Task: estimate the DD-PBE0 on HSE06 geometries result for an interstitial Ru atom in diamond cubic Si (charge -1, spin 1/2, about D2d symmetry, nucleus: Si with 4 Si at 2.35 to 2.36 Å, 5.94 Å from the atom with the most spin, mean of 4 alike) (remark: the isotropic part lacks core polarization).
Answer: isotropic ²⁹Si hyperfine coupling a 3.59 MHz and axial ²⁹Si hyperfine coupling b (A∥ = a + 2b) -0.20 MHz